Calculated properties

trigonal WMoCr (space group P3m1, #156), neutral missing chromium atom (next to 3 Cr, 5 Mo and 6 W), 36-atom cell, from the pure elements by DFT-PBEsol => defect formation enthalpy ΔH_f 2.91 eV
PtPdTe3S (space group P3m1), sheet, 1 layer by HISS+SOC (remark: doubtful: the average over energy may be far from the value at the Fermi level itself, and can even change the other way) => near-Fermi-level density of states (DOS, window half-width ≈ 0.2 eV) 0.414 states/eV per atom